Simulation summary

Formula & Symmetry & Case & Functional & Remark & Result & measured \\
\hline
Ba3La & P-6m2 & on the lattice of Ba3Sr & vdW-DF3-opt1 & - & calculated band gap 0.00 eV & - \\
Ru2SrP2 & I4/mmm, #139 & - & hybrid DFT (HSE06) & doubtful: it includes the strain energy of another functional's geometry & ΔE_f -1.08 eV/atom & - \\
PbGe2Te3 & Cm, #8 & - & HSE12 & doubtful & m_h* (harmonic average over directions) 0.108 m_0 & - \\
MgCa5SSe5 & Cm, #8 & - & DFT-PBEsol & - & ΔE_f -1.93 eV/atom & - \\
ordered Sr0.5Ca0.5Al2O4 & F-43m, #216 & - & DFT-PBEsol & - & bulk elastic modulus 164 GPa & - \\
Ga2ZrGe & I4/mmm, #139 & - & DFT-PBEsol & - & mean ρ_0 × λ over crystal directions 10.74 10⁻¹⁶ Ω m²; basal-plane ρλ 10.90 10⁻¹⁶ Ω m²; bulk resistivity × MFP, c direction 10.45 10⁻¹⁶ Ω m²; Hill-averaged Poisson ratio 0.296; polycrystalline P-wave velocity 4.847 km/s; speed of sound (shear waves, polycrystal) 2.608 km/s & - \\
2H-silicon carbide & - & -0.75% (11-20) biaxial strain & DFT (r2SCAN) & - & cell parameter a 3.059 Å; length of lattice vector c 5.009 Å; ρ 3.265 g cm⁻³; average distance from each atom to its closest neighbor 1.872 Å; d_min(C–first shell) 1.872 Å; longest C–X distance (X = first-shell neighbor) 1.885 Å & unstrained SiC (2H (wurtzite), P63mc): a = 3.08, c = 5.05 Å; unstrained SiC (2H wurtzite, P63mc): density = 3.2 g/cm³ (single crystal, X-ray density, X-ray diffraction) \\
Cd5Ba & P6/mmm, #191 & - & DFT-PBEsol & doubtful & density of states N(E) averaged over approximately E_F ± 0.2 eV 0.426 states/eV per atom & - \\
SnSrP2O8 & P-3, #147 & - & SevenNet-l3i5 (machine-learned potential) & - & shear modulus (VRH average) 25.03 GPa; Young's modulus (Voigt–Reuss–Hill average) 63.65 GPa; Hill-averaged Poisson ratio 0.271; polycrystalline P-wave velocity 4.418 km/s; speed of sound (shear waves, polycrystal) 2.475 km/s; θ_D from elastic constants 345.1 K & - \\
AuCaSrP & F-43m, #216 & - & hybrid DFT (HSE06) & - & calculated lowest direct bandgap 0.966 eV; m_h* (harmonic average over directions) 0.152 m_0; shear modulus (VRH average) 26.20 GPa; Young's modulus (Voigt–Reuss–Hill average) 67.14 GPa; C11 118.2 GPa; C12 17.63 GPa & - \\
CsAuZnTe2 & Cmme & - & sX-LDA & - & calculated band gap 2.10 eV & - \\
CsRbSb2F8 & C2 & - & DFT-PBEsol & doubtful & m_h* (harmonic average over directions) 6.557 m_0 & - \\
Sn2SrCs2Se3S & Cm, #8 & - & DFT-PBEsol & - & shear modulus (VRH average) 10.97 GPa; Young's modulus (Voigt–Reuss–Hill average) 28.34 GPa; max. Γ phonon freq. (computed cell) 228.2 cm^-1; mixing energy relative to Cs2SrSn2Se4 and Cs2SrSn2S4 in the C2/m structure 3.540 meV/atom; Hill-averaged Poisson ratio 0.291; polycrystalline P-wave velocity 2.795 km/s & - \\
VO2 (vanadium dioxide) & Fm-3m, #225 & using the CrO2 cell parameters & LDA+U & - & magnetic moment 0.34 μB per atom & - \\
ordered TaVGe0.5Si0.5 & P4mm, #99 & - & LAK & - & density of states N(E) averaged over approximately E_F ± 0.2 eV 0.532 states/eV per atom & - \\
hexagonal cadmium selenide & - & -1% (11-20) biaxial strain & hybrid DFT (HSE06) & - & calculated band gap 1.58 eV & unstrained CdSe (P63mc): band gap = 1.7 eV (300 K) \\